First-principles data

## Cu4ZrS4 (I-42m), neutral Cu vacancy, Cu-rich
r2SCAN results
E_form: 0.4 eV

## (101) InZn₂AgS₄ surface (I4̄2m)
r2SCAN results
E_surf: 0.5 J/m2

## Sr₂Cs₃Cl₇ (I4/mmm)
r2SCAN results
G: 9 GPa
E-modulus: 23 GPa

## CaY2O4 (Pnma)
HSE06 results
calculated minimum direct band gap: 5.38 eV
mass density: 4.84 g/cm3
signed distance to the hull of all other phases (positive above): 69 meV per atom

## Ti₆CdN₄ (Cmcm)
r2SCAN+rVV10 results
elongation of the Wulff polyhedron: 1.04
flatness of the Wulff construction: 1.009
average surface energy γ_avg of the Wulff particle: 1.99 J/m2
energy of formation of a 5 nm nanocrystal: -1.287 eV/atom
ECS sphericity: 0.88

## Ga₅AgSe₄S₄ (P4̄2m)
r2SCAN results
self-trapped hole (STH) level above E_v: 0.18 eV
self-trapping energy of the hole polaron: 0.07 eV

## M'-TaLuO₄
r2SCAN results
G: 70 GPa
E-modulus: 180 GPa

## Sr₂SeBr₂ (P3̄m1)
r2SCAN+rVV10 results
G: 12 GPa
E-modulus: 31 GPa

## (001) Ba₆GeO₂ surface (C2/m)
r2SCAN results
remark: on (001), nearest to Ba
dissociation barrier of adsorbed H₂ (r2SCAN): 0.08 eV
energy barrier for dissociating gaseous H₂ on the surface (r²SCAN): 0.038 eV
adsorption energy ΔE_ads of H₂ dissociated into neighboring fragments, calculated with r2SCAN: -1.41 eV
r2SCAN transition-state energy for H₂ dissociation: 0.00 eV

## (102) WLaBO₆ surface (P2₁)
r2SCAN results
E_surf: 0.8 J/m2

## ZnCd₂Te₂Se (Cmc2₁)
r2SCAN results
formation energy of the most stable exchange antisite pair: 0.11 eV

## M-Ta₃LiO₈
HSE06 results
calculated minimum direct band gap: 5.08 eV